Compound; Symmetry; System; Method; Remark; Work function [eV]; observed
NiSi2(311); Fm-3m; outer planes as cut: Si/Ni/Si/Si at depths of 0.0/0.4/0.8/1.6 Å; optB88-vdW//rev-vdW-DF2; not checked against measurements; 5.0; NiSi2 (Fm-3m): work function 5.03 eV
Al2Cu(112); I4/mcm; outer planes as cut: Al/Al2Cu2/Al/Al at depths of 0.0/0.7/1.3/2.1 Å, axes: 6.0 × 6.0 × 4.9 Å; RPBE//rev-vdW-DF2; not checked against measurements; 4.2; -
Ru(0001) covered with two pseudomorphic monolayers of Pt; -; -; r2SCAN+rVV10; the added element's arrangement is assumed; 5.8; -
NiSi(111); Pnma; outer planes as cut: Si/Ni/Ni/Si at depths of 0.0/0.7/1.0/1.7 Å, axes: 5.2 × 3.4 × 5.6 Å; r2SCAN+rVV10//rev-vdW-DF2; "not checked against measurements; the surface reconstructs far from this termination"; 4.9; NiSi (Pnma): work function 4.82 eV
Zn/Cu(111) surface alloy with 0.25 ML Zn in the top layer; -; -; r2SCAN+rVV10; the added element's arrangement is assumed; 4.8; -
TaAl3(001); I4/mmm; outer planes as cut: Al2/AlTa/Al2/AlTa at depths of 0.0/2.1/4.3/6.4 Å, axes: 3.8 × 3.8 × 8.6 Å; r2SCAN+rVV10//rev-vdW-DF2; not checked against measurements; 4.3; TaAl3 (phase not stated): work function 3 eV (1500 K, approximate)
RuAl; Pm-3m; (320) surface, unreconstructed, vicinal to (110), second lowest-energy edge termination in PBEsol at midway chemical potentials, whose least coordinated atom is Ru with 8 neighbours, with 0.5 fewer Al atoms per period than the crystal and its terraces would have; RPBE on rescaled PBEsol geometries; not checked against measurements; 4.4; -
Ir(465); Fm-3m; unreconstructed (111) vicinal; RPBE on rescaled PBEsol geometries; not checked against measurements; 5.2; Ir (fcc (A1), Fm-3m): work function 5.4 eV